Relaxed structures from a DFT study of interstitial C near the interface of Al2O3 on 4H-SiC(0001)

They can include metastable forms and reference structures, such as a clean host or a free molecule. Learned potentials proposed many of the starting structures, and made any amorphous part.

A periodic cell (Al100C151H8O162Si150), relaxed in HSE06:
571
Lattice="10.6706 11.0892 0 -11.5242 11.0892 0 0.2194 0.2714 24.2736" pbc="T T T"
C 7.759 11.847 0.141
C -3.321 11.866 0.105
C -0.777 3.053 0.238
C -3.786 3.718 0.231
C -4.601 6.653 0.233
C 0.442 8.156 0.204
C -2.395 8.89 0.235
C -5.497 9.619 0.192
C -0.287 11.158 0.24
C 1.878 13.387 0.178
C -1.179 14.17 0.186
C -4.203 14.81 0.223
C -7.235 15.498 0.195
C 3.885 15.552 0.193
C -5.033 17.716 0.239
C 0.01 19.293 0.207
C 0.059 0.063 0.3
C 3.435 7.422 0.305
C -7.661 7.523 0.286
C 5.596 9.569 0.271
C 2.638 10.261 0.274
C -8.503 10.476 0.295
C -6.337 12.586 0.323
C 4.77 12.559 0.28
C -2.856 19.98 0.282
C 2.22 2.32 0.376
C 1.282 5.197 0.383
C -1.64 5.947 0.435
C 0.883 16.32 0.37
C -2.051 17.05 0.433
Si -2.495 2.488 0.804
Si 4.751 6.149 0.792
Si -6.348 6.194 0.785
Si -4.188 8.39 0.798
Si 6.901 8.364 0.838
Si -2.062 10.661 0.822
Si -5.023 11.34 0.809
Si 6.065 11.313 0.821
Si 3.063 12.019 0.822
Si 0.111 12.949 0.771
Si -2.896 13.597 0.779
Si 5.175 14.323 0.837
Si 0.462 1.816 0.886
Si -3.37 5.423 0.911
Si 1.711 6.961 0.897
Si -7.167 9.207 0.917
Si 0.954 9.832 0.879
Si -10.217 9.884 0.902
Si 9.004 10.654 0.881
Si -5.908 14.336 0.855
Si 2.236 15.1 0.941
Si -3.783 16.516 0.909
Si 1.283 18.099 0.873
Si 2.64 4.03 1.014
Si -1.176 7.667 0.991
Si 3.925 9.125 0.979
Si -8.025 12.152 0.996
Si -1.604 18.775 0.995
Si -0.396 4.708 1.07
Si -0.795 15.818 1.058
C -2.498 2.498 2.734
C -6.355 6.218 2.713
C 4.745 6.197 2.729
C -4.182 8.425 2.715
C 6.917 8.405 2.75
C -2.056 10.65 2.721
C -5.043 11.373 2.724
C 6.046 11.36 2.736
C 3.05 12.102 2.733
C 0.093 12.872 2.696
C -2.909 13.594 2.71
C 5.176 14.331 2.742
C 0.494 1.782 2.782
C -3.367 5.45 2.794
C 1.745 6.939 2.798
C -1.216 7.682 2.844
C 3.909 9.143 2.836
C -7.198 9.197 2.787
C -10.176 9.909 2.789
C 0.902 9.894 2.769
C 9.027 10.646 2.774
C -8.045 12.137 2.837
C -5.913 14.339 2.758
C 2.198 15.083 2.801
C -3.783 16.54 2.796
C 1.332 18.046 2.776
C 2.62 4.008 2.859
C -0.382 4.718 2.898
C -0.797 15.813 2.883
C -1.634 18.778 2.851
Si -1.227 1.283 3.402
Si -2.105 4.212 3.438
Si -5.083 4.972 3.383
Si 3.051 5.739 3.431
Si -2.936 7.183 3.409
Si -5.905 7.937 3.363
Si 5.2 7.912 3.397
Si -8.902 8.677 3.418
Si 2.189 8.665 3.424
Si -0.794 9.418 3.412
Si -3.767 10.15 3.364
Si 7.318 10.138 3.392
Si -6.744 10.901 3.417
Si 4.338 10.882 3.395
Si -9.763 11.632 3.425
Si 1.348 11.622 3.37
Si -1.629 12.378 3.352
Si -4.618 13.103 3.361
Si 6.463 13.092 3.366
Si 3.482 13.829 3.385
Si -7.605 13.865 3.443
Si 0.5 14.575 3.425
Si -2.517 15.306 3.427
Si -5.497 16.065 3.398
Si 2.625 16.822 3.395
Si -3.352 18.271 3.423
Si -1.219 20.512 3.428
Si 0.912 3.491 3.468
Si 0.058 6.455 3.473
Si -0.356 17.552 3.46
C -1.226 1.288 5.301
C 0.913 3.496 5.342
C -2.092 4.231 5.323
C 3.047 5.731 5.322
C 0.056 6.458 5.346
C -2.938 7.196 5.3
C -5.915 7.939 5.271
C 5.186 7.928 5.299
C -8.903 8.675 5.308
C 2.186 8.672 5.315
C -0.799 9.424 5.299
C 7.312 10.147 5.29
C -3.778 10.152 5.266
C -6.764 10.898 5.301
C 4.325 10.894 5.291
C -9.762 11.633 5.311
C 1.337 11.631 5.274
C -1.641 12.378 5.263
C -4.633 13.108 5.268
C 6.457 13.104 5.275
C 3.475 13.843 5.284
C -7.618 13.857 5.323
C 0.491 14.58 5.308
C -2.512 15.321 5.312
C -5.498 16.073 5.295
C 5.593 16.07 5.282
C 2.62 16.813 5.293
C -0.363 17.548 5.334
C -3.358 18.284 5.312
C -1.221 20.514 5.313
Si 0.481 1.77 5.941
Si 2.622 4.002 5.943
Si -0.379 4.73 5.949
Si -3.371 5.473 5.923
Si 4.755 6.216 5.938
Si -1.231 7.699 5.93
Si -4.214 8.433 5.913
Si 6.884 8.427 5.933
Si -7.194 9.17 5.921
Si 3.902 9.168 5.923
Si 0.91 9.91 5.921
Si -2.078 10.656 5.905
Si 9.014 10.652 5.923
Si -5.057 11.384 5.905
Si 6.03 11.381 5.911
Si -8.051 12.128 5.926
Si 3.043 12.123 5.908
Si 0.062 12.858 5.914
Si -2.934 13.598 5.912
Si 8.151 13.598 5.929
Si -5.905 14.348 5.918
Si 5.182 14.343 5.905
Si 2.199 15.081 5.915
Si -0.797 15.815 5.931
Si -3.79 16.561 5.926
Si 4.325 17.306 5.915
Si 1.344 18.039 5.939
Si -1.652 18.786 5.932
Si 0.486 20.995 5.934
Si 1.764 6.954 5.954
C 0.482 1.772 7.822
C 2.615 4.003 7.826
C -0.38 4.735 7.83
C -3.362 5.486 7.806
C 4.75 6.223 7.825
C 1.762 6.952 7.838
C -1.231 7.708 7.808
C -4.223 8.438 7.801
C 6.874 8.436 7.821
C -7.205 9.174 7.815
C 3.893 9.177 7.823
C 0.91 9.908 7.81
C -2.087 10.661 7.792
C 9.009 10.657 7.808
C -5.074 11.384 7.79
C 6.019 11.384 7.8
C -8.059 12.131 7.806
C 3.038 12.133 7.797
C 0.056 12.864 7.803
C -2.948 13.604 7.803
C 8.145 13.605 7.818
C -5.91 14.357 7.804
C 5.184 14.356 7.798
C 2.193 15.087 7.806
C -0.803 15.82 7.815
C -3.786 16.572 7.807
C 4.323 17.312 7.807
C 1.337 18.035 7.823
C -1.656 18.793 7.807
C 0.484 20.99 7.817
Si -0.813 3.002 8.435
Si -1.658 5.989 8.446
Si -4.638 6.711 8.447
Si -2.518 8.936 8.434
Si 8.581 8.931 8.443
Si -8.487 10.411 8.448
Si 2.611 10.417 8.448
Si -0.373 11.136 8.425
Si -3.381 11.878 8.428
Si 7.713 11.876 8.438
Si -6.346 12.628 8.415
Si 4.748 12.63 8.417
Si -9.332 13.365 8.444
Si 1.765 13.365 8.434
Si -1.239 14.089 8.425
Si -4.209 14.864 8.448
Si -7.197 15.585 8.439
Si 3.901 15.583 8.43
Si 0.906 16.308 8.447
Si -2.082 17.073 8.439
Si 3.04 18.539 8.449
Si 0.049 19.263 8.448
Si -0.8 22.219 8.437
Si 1.328 5.228 8.464
Si 3.467 7.455 8.463
Si 0.475 8.184 8.454
Si -5.499 9.664 8.452
Si 5.597 9.667 8.469
Si 6.884 14.866 8.453
Si -5.062 17.797 8.46
C -0.826 2.993 10.313
C -1.644 6.013 10.319
C -4.636 6.711 10.332
C -2.528 8.949 10.313
C 8.571 8.942 10.319
C -0.376 11.128 10.31
C -3.411 11.876 10.322
C 7.69 11.875 10.332
C -6.354 12.647 10.282
C 4.743 12.65 10.291
C -9.331 13.377 10.35
C 1.763 13.378 10.347
C -1.262 14.081 10.307
C -7.204 15.586 10.329
C 3.898 15.582 10.328
C -2.072 17.094 10.311
C -5.06 17.796 10.345
C 3.024 18.537 10.348
C 0.05 19.251 10.342
C -0.799 22.207 10.322
C 1.32 5.22 10.37
C 3.456 7.46 10.364
C 0.481 8.179 10.354
C -5.517 9.662 10.358
C 5.583 9.672 10.385
C -8.495 10.427 10.352
C 2.604 10.438 10.353
C -4.21 14.89 10.364
C 6.893 14.892 10.375
C 0.896 16.294 10.354
Si 0.472 1.766 10.895
Si 2.617 4.015 10.938
Si -0.417 4.733 10.943
Si 4.759 6.226 10.944
Si -2.105 10.669 10.901
Si 8.995 10.659 10.911
Si -8.041 12.162 10.942
Si 0.038 12.861 10.894
Si -2.981 13.596 10.887
Si 8.131 13.595 10.887
Si -5.915 14.362 10.909
Si 5.19 14.362 10.92
Si 2.194 15.098 10.937
Si -0.843 15.818 10.935
Si 4.333 17.315 10.934
Si 0.475 20.967 10.949
Si -3.316 5.554 11.032
Si 1.751 6.936 10.973
Si -1.244 7.739 10.965
Si -4.228 8.431 10.988
Si 6.872 8.428 10.996
Si -7.225 9.172 10.951
Si 3.871 9.189 10.972
Si 0.902 9.902 10.953
Si -5.126 11.394 10.963
Si 5.976 11.409 10.984
Si 3.053 12.169 10.954
Si -3.741 16.632 11.027
Si 1.32 18.008 10.954
Si -1.675 18.814 10.962
H 0.497 1.727 12.37
H 4.728 6.191 12.436
H 0.051 12.822 12.373
H 4.304 17.284 12.426
O -0.544 4.663 12.525
O 9.068 10.734 12.545
O -2.029 10.766 12.537
O -3.121 13.53 12.547
O 8.022 13.513 12.548
O -0.965 15.759 12.517
O 2.752 4.045 12.616
O 1.839 6.904 12.641
O -1.358 7.928 12.619
O -4.195 8.3 12.585
O 6.906 8.288 12.591
O -7.352 9.275 12.602
O 3.736 9.313 12.623
O 0.881 9.736 12.602
O -5.356 11.462 12.591
O 5.759 11.534 12.625
O -7.907 12.255 12.615
O 3.186 12.282 12.628
O -5.948 14.3 12.577
O 5.177 14.284 12.6
O 2.347 15.123 12.622
O 1.393 17.953 12.617
O -1.793 18.989 12.615
O 0.451 20.75 12.595
O -3.112 5.732 12.661
O -3.514 16.778 12.664
Al -6.859 10.86 13.445
Al -3 7.438 13.547
Al 4.239 10.902 13.522
Al -7.554 14.03 13.544
Al 3.591 14.019 13.55
Al -2.257 15.294 13.63
Al -3.429 18.546 13.576
Al -1.748 4.092 13.665
Al 2.039 8.563 13.677
Al -0.983 9.483 13.696
Al 9.142 12.126 13.75
Al -2.012 12.199 13.74
Al 6.484 13.391 13.691
Al -4.664 13.473 13.732
Al 1.563 19.588 13.653
Al -1.349 20.507 13.7
Al 2.533 5.494 13.914
Al 2.105 16.536 13.908
O -0.773 2.617 14.141
O -1.285 13.788 14.161
O 10.519 11.119 14.377
O -3.38 3.747 14.542
O -0.714 11.162 14.46
O -2.424 8.903 14.621
O -8.407 10.194 14.571
O 2.719 10.198 14.62
O 7.535 12.113 14.611
O -3.61 12.155 14.601
O -6.428 13.081 14.61
O -3.863 14.903 14.559
O -2.826 20.004 14.631
O 3.882 4.445 14.708
O 2.871 7.16 14.739
O 4.607 12.997 14.662
O 3.458 15.49 14.741
O 2.459 18.223 14.674
O 0.487 8.908 14.795
Al -9.973 11.161 14.841
O -9.469 12.864 14.828
O 0.023 19.753 14.779
O 1.24 4.615 14.937
Al 1.015 11.005 14.872
O 1.455 12.751 14.945
O 0.766 15.72 14.938
Al 0.708 2.869 15.034
O -1.891 16.463 14.998
O -1.361 5.22 15.069
O 5.194 10.407 15.088
O -5.955 10.506 15.1
Al 0.198 13.95 15.063
O -3.496 6.82 15.234
O -4.034 17.984 15.23
Al -3.215 5.115 15.672
Al -3.77 16.287 15.688
Al -4.445 11.225 15.788
Al 6.636 11.219 15.79
Al -0.398 16.726 15.84
Al 0.122 5.544 15.968
Al -7.278 9.71 16.031
Al 3.864 9.643 16.06
Al -2.962 8.365 16.221
Al 8.085 8.433 16.24
Al -6.827 12.549 16.221
Al 4.261 12.607 16.347
Al -7.184 15.538 16.401
Al 3.977 15.587 16.433
Al 2.526 18.365 16.41
Al 2.822 7.232 16.506
O -0.086 2.416 16.62
O 0.96 6.952 16.584
O -10.488 10.733 16.57
Al -0.051 19.774 16.607
Al 0.39 8.68 16.656
O 0.527 10.647 16.681
O -0.643 13.601 16.68
O -5.415 15.504 16.688
O 5.779 15.508 16.695
O 0.637 17.996 16.696
O -6.518 8.131 16.784
O -8.773 8.942 16.81
O 4.512 8.043 16.859
O 2.315 8.967 16.899
O -3.732 10.054 16.908
O 7.308 10.069 16.936
O -5.182 12.523 16.869
O 5.949 12.552 16.878
O -7.646 11.193 16.987
O 3.569 11.152 17.017
O -1.409 8.44 17.132
O -7.533 13.914 17.13
O -1.832 19.588 17.123
O 2.863 16.807 17.198
O -2.341 4.933 17.289
O 3.186 5.581 17.27
O 3.588 13.996 17.263
O -2.949 16.158 17.293
Al -0.161 12.115 17.453
O -0.471 16.095 17.509
Al 0.251 0.971 17.559
O 0.292 4.763 17.628
Al -4.745 14.112 17.634
Al 6.491 14.099 17.642
Al -1.052 3.547 17.717
O -3.841 7.417 17.731
Al -1.668 14.798 17.694
Al -9.169 10.497 17.822
Al 2.038 10.627 17.794
O -4.3 18.62 17.753
O 8.15 13.641 18.026
O -3.072 13.697 17.969
O 1.453 12.356 18.071
Al 1.113 16.78 18.113
Al -5.501 7.79 18.209
Al 5.541 7.835 18.305
Al 1.833 5.206 18.441
Al -2.663 6.251 18.373
O -9.678 12.213 18.38
Al -2.983 17.587 18.359
O 9.717 11.214 18.543
Al -8.26 13.238 18.585
Al 2.422 13.692 18.559
O 0.135 20.241 18.585
O 0.506 8.864 18.671
Al -3.983 10.307 18.691
Al 7.018 10.347 18.726
O 1.505 15.17 18.715
O -1.158 11.527 18.833
O -5.545 9.474 18.941
Al -1.668 20.219 18.945
Al -1.215 8.631 18.951
O 5.476 9.538 19.027
O -0.455 2.616 19.221
O 2.345 3.578 19.207
O -1.368 6.924 19.345
O -8.387 10.046 19.303
O -1.133 14.077 19.337
O 5.754 14.489 19.274
O -5.366 14.578 19.341
O 2.439 10.23 19.438
Al 8.757 12.523 19.385
Al -2.484 12.772 19.408
O -1.773 18.373 19.387
O -5.79 6.459 19.529
O -2.825 9.314 19.545
O -4.151 11.908 19.502
O 6.989 11.951 19.548
O -6.934 12.305 19.484
O 5.364 6.454 19.555
O 8.166 9.386 19.617
O 1.17 17.773 19.644
O 1.689 6.426 19.745
Al -6.787 10.489 19.702
O -3.12 5.367 19.809
O -3.403 16.61 19.786
Al 1.331 19.636 19.839
Al 1.813 8.501 19.86
Al 0.45 14.459 19.938
Al -4.787 5.02 20.017
Al 4.092 10.142 20.04
Al -5.065 16.225 19.982
Al 1.004 2.833 20.13
O 3.563 8.232 20.096
O 4.248 12.035 20.227
O 1.864 13.443 20.29
Al 5.681 13.094 20.432
Al -0.696 11.134 20.546
Al -5.647 13.192 20.459
O -7.734 8.24 20.639
Al -1.746 6.141 20.932
O -0.888 9.401 20.896
Al -2.126 17.442 20.917
Al 4.326 7.003 21.032
O -1.349 20.773 20.991
Al -6.7 6.982 21.05
O -2.012 12.189 21.118
O -9.996 12.461 21.066
O 0.662 4.15 21.224
O 9.212 12.203 21.199
O 0.155 15.554 21.191
Al 1.469 5.798 21.447
Al -2.609 9.097 21.407
Al 8.452 9.214 21.413
Al 3.04 12.878 21.439
Al 1.055 17.095 21.425
O -6.582 10.388 21.466
Al 10.75 11.329 21.5
O 4.339 14.134 21.497
O 0.927 20.307 21.531
O 3.393 5.535 21.617
O 1.499 8.883 21.646
O -7.112 13.696 21.604
O 2.941 16.712 21.616
O -0.162 6.748 21.717
O -2.857 7.333 21.659
O -0.551 18.05 21.748
O -3.313 18.52 21.695
O -4.689 5.154 21.845
O 4.211 10.151 21.843
O -4.321 13.429 21.77
O 6.883 13.412 21.8
O -5.098 16.211 21.809
O -5.369 7.9 21.855
O 5.655 7.866 21.895
O -3.824 10.312 21.945
O -1.875 4.637 22.03
O 7.156 10.358 21.98
C 0.645 11.522 22.008
O -2.322 15.855 22.045
Al -8.085 9.397 22.085
Al -8.53 12.569 22.148
O 1.896 11.561 22.158
Al -3.28 12.002 22.361
Al 7.857 11.994 22.403
Al -3.47 3.932 22.548
Al -0.026 8.397 22.495
Al -5.359 9.601 22.506
Al -3.874 15.053 22.534
Al -0.481 19.718 22.526
Al -4.244 6.776 22.581
Al 5.669 9.546 22.612
Al -7.578 15.215 22.623
Al 3.597 15.321 22.609
Al -4.686 17.867 22.572
Al -0.27 4.198 22.762
Al 2.773 9.563 22.757
Al -0.716 15.458 22.757
O -0.173 11.433 23.01
O 2.405 13.925 23.017
O -1.734 9.079 23.104
O -8.33 11.007 23.074
O -2.221 20.249 23.146
O 2.617 2.844 23.2
O 1.204 5.263 23.245
O 3.434 7.94 23.164
O -7.545 8.119 23.155
O -11.146 11.354 23.159
O 0.788 16.441 23.235
H 5.018 12.843 23.458
H -6.153 12.864 23.503
H -1.37 6.258 23.62
H -1.801 17.409 23.62
